PBEsol on HSE06 geometries gives Al$_{Ge}$-Al$_{Ge}$ in argutite (germanium dioxide) (charge -1, spin 1/2, about Cs symmetry, nucleus: Ge with 6 O at 1.84 to 1.97 Å, 1.97 Å from the atom with the most spin) a ⁷³Ge NQCC (eQV_zz/h) of 17.3 MHz and a Voronoi atomic spin population ρ of -0.005 electrons.